Computed values

gaseous RuOBr2⁻, doublet, anion of: dibromooxoruthenium
functional: r2SCAN-D4//ωB97X-D3(BJ)
electronic energy difference E(quartet) − E(doublet): 0.06 eV

gaseous Mo(PF3)3⁺, doublet, cation of: tris(trifluorophosphine)molybdenum
functional: r2SCAN-D4//ωB97X-D3(BJ)
electronic energy difference E(quartet) − E(doublet): 0.36 eV

gaseous RuMeCl3⁻, doublet, anion of: trichloro(methyl)ruthenium
functional: B2GP-PLYP-D3(BJ)//ωB97X-D3(BJ)
remark: a ground state's spin is unsure; spin-contaminated
electronic energy difference E(quartet) − E(doublet): 0.01 eV

gaseous Ir(OMe)⁻, doublet, anion of: methoxoiridium
functional: ωB97M-V//ωB97X-D3(BJ)
remark: a ground state's spin is unsure
electronic energy difference E(quartet) − E(doublet): 0.03 eV

gaseous NiCpF⁺, doublet, cation of: (cyclopentadienyl)fluoronickel
functional: B2GP-PLYP-D3(BJ)//ωB97X-D3(BJ)
electronic energy difference E(quartet) − E(doublet): 0.42 eV

gaseous IrCp(NH3)⁻, doublet, rearranged, anion of: ammine(cyclopentadienyl)iridium
functional: B2GP-PLYP-D3(BJ)//ωB97X-D3(BJ)
remark: spin-contaminated
electronic energy difference E(quartet) − E(doublet): 0.34 eV

gaseous IrOBr⁻, doublet, anion of: bromooxoiridium
functional: B2GP-PLYP-D3(BJ)//ωB97X-D3(BJ)
remark: a ground state's spin is unsure; spin-contaminated
electronic energy difference E(quartet) − E(doublet): 0.11 eV

gaseous IrClBr3, name: tribromochloroiridium
functional: PBE0-D3(BJ)//ωB97X-D3(BJ)
remark: a ground state's spin is unsure
electronic energy difference E(quartet) − E(doublet): -0.05 eV

gaseous NiCl2⁺, doublet, cation of: nickel dichloride
functional: r2SCAN-D4//ωB97X-D3(BJ)
remark: a ground state's spin is unsure
electronic energy difference E(quartet) − E(doublet): -0.57 eV

gaseous PtOBr2⁺, doublet, cation of: dibromooxoplatinum
functional: PBE0-D3(BJ)//ωB97X-D3(BJ)
electronic energy difference E(quartet) − E(doublet): 0.50 eV

gaseous RhCp(NH3)⁻, doublet, rearranged, anion of: ammine(cyclopentadienyl)rhodium
functional: B2GP-PLYP-D3(BJ)//ωB97X-D3(BJ)
remark: the ion is at best metastable
electronic energy difference E(quartet) − E(doublet): 0.42 eV

gaseous W(CO)2(N2)⁻, doublet, anion of: dicarbonyl(dinitrogen)tungsten
functional: r2SCAN-D4//ωB97X-D3(BJ)
electronic energy difference E(quartet) − E(doublet): 0.55 eV

gaseous FeCpH(CO)2⁻, doublet, anion of: dicarbonyl(cyclopentadienyl)hydridoiron
functional: B2GP-PLYP-D3(BJ)//ωB97X-D3(BJ)
remark: spin-contaminated
electronic energy difference E(quartet) − E(doublet): 1.53 eV

gaseous Mo(C2H4)(CO)2⁻, doublet, anion of: dicarbonyl(ethylene)molybdenum
functional: ωB97M-V//ωB97X-D3(BJ)
electronic energy difference E(quartet) − E(doublet): 0.25 eV

gaseous RuFCl3⁺, doublet, cation of: trichlorofluororuthenium
functional: ωB97M-V//ωB97X-D3(BJ)
electronic energy difference E(quartet) − E(doublet): 0.29 eV

gaseous Mo(NtBu)(NMe2)2⁻, doublet, anion of: (tert-butylimido)bis(dimethylamido)molybdenum
functional: B2GP-PLYP-D3(BJ)//ωB97X-D3(BJ)
electronic energy difference E(quartet) − E(doublet): 0.51 eV

gaseous RhMe⁺, doublet, cation of: methylrhodium
functional: ωB97M-V//ωB97X-D3(BJ)
electronic energy difference E(quartet) − E(doublet): 0.40 eV

gaseous Os(OH)3, name: trihydroxoosmium
functional: ωB97M-V//ωB97X-D3(BJ)
electronic energy difference E(quartet) − E(doublet): 0.43 eV

gaseous RuCl3(OH)⁺, doublet, cation of: trichloro(hydroxo)ruthenium
functional: ωB97M-V//ωB97X-D3(BJ)
electronic energy difference E(quartet) − E(doublet): 0.41 eV

gaseous RuHCl3⁻, doublet, anion of: trichlorohydridoruthenium
functional: ωB97M-V//ωB97X-D3(BJ)
remark: a ground state's spin is unsure
electronic energy difference E(quartet) − E(doublet): 0.08 eV

gaseous Mo(CO)(CNMe)⁻, doublet, anion of: carbonyl(methyl isocyanide)molybdenum
functional: PBE0-D3(BJ)//ωB97X-D3(BJ)
electronic energy difference E(quartet) − E(doublet): 0.29 eV

gaseous TiMe2⁻, doublet, anion of: dimethyltitanium
functional: ωB97M-V//ωB97X-D3(BJ)
remark: spin-contaminated
electronic energy difference E(quartet) − E(doublet): 0.26 eV

gaseous IrCl(NH2), name: amidochloroiridium
functional: B2GP-PLYP-D3(BJ)//ωB97X-D3(BJ)
remark: a ground state's spin is unsure; spin-contaminated
electronic energy difference E(quartet) − E(doublet): 0.02 eV

gaseous RuO2I2⁻, doublet, anion of: diiododioxoruthenium
functional: ωB97M-V//ωB97X-D3(BJ)
electronic energy difference E(quartet) − E(doublet): 0.30 eV

gaseous Mo(CO)2(PH3)⁺, doublet, cation of: dicarbonyl(phosphine)molybdenum
functional: r2SCAN-D4//ωB97X-D3(BJ)
remark: a ground state's spin is unsure
electronic energy difference E(quartet) − E(doublet): 0.34 eV

gaseous TiCp(NH2)⁻, doublet, anion of: amido(cyclopentadienyl)titanium
functional: PBE0-D3(BJ)//ωB97X-D3(BJ)
remark: a ground state's spin is unsure; more diffuse functions might bind the anion more; the ion is at best metastable
electronic energy difference E(quartet) − E(doublet): -0.12 eV

gaseous Ta(NMe2)2, name: bis(dimethylamido)tantalum
functional: ωB97M-V//ωB97X-D3(BJ)
electronic energy difference E(quartet) − E(doublet): 0.43 eV

gaseous MoCpCl(CO)⁺, doublet, cation of: carbonylchloro(cyclopentadienyl)molybdenum
functional: B2GP-PLYP-D3(BJ)//ωB97X-D3(BJ)
remark: a ground state's spin is unsure
electronic energy difference E(quartet) − E(doublet): 0.29 eV

gaseous HfCpH⁻, doublet, anion of: (cyclopentadienyl)hydridohafnium
functional: r2SCAN-D4//ωB97X-D3(BJ)
electronic energy difference E(quartet) − E(doublet): 0.13 eV

gaseous Hf(EtCp)(NMe2)⁻, doublet, anion of: (dimethylamido)(ethylcyclopentadienyl)hafnium
functional: r2SCAN-D4//ωB97X-D3(BJ)
electronic energy difference E(quartet) − E(doublet): 0.17 eV

gaseous TaMeCl2⁻, doublet, anion of: dichloro(methyl)tantalum
functional: ωB97M-V//ωB97X-D3(BJ)
remark: a ground state's spin is unsure
electronic energy difference E(quartet) − E(doublet): 0.08 eV

gaseous Ru(chd)⁻, doublet, anion of: (1,3-cyclohexadiene)ruthenium
functional: ωB97M-V//ωB97X-D3(BJ)
electronic energy difference E(quartet) − E(doublet): 0.39 eV